DFT results

We ran r2SCAN+rVV10 on the reaction Ge-H* + SiH2Cl2 → Ge-SiH2Cl* + HCl on Si0.5Ge0.5(100)-(2×1), with one H on each dimer atom (1.22 nm² cell) (remark: one random arrangement of the alloy) and found that its Si–Ge bond length of the newly formed bond in the product is 2.37 Å.
When the reaction SiH3CH3(g) → SiH3* + CH3* (dissociative adsorption) at two bonded surface atoms (bare Ge and bare Ge) on otherwise H-covered Ge(110) (1.36 nm² cell) is calculated with r2SCAN+rVV10, the length of the newly formed Si-Ge bond in the product is 2.39 Å and the length of the newly formed C-Ge bond in the product is 1.97 Å.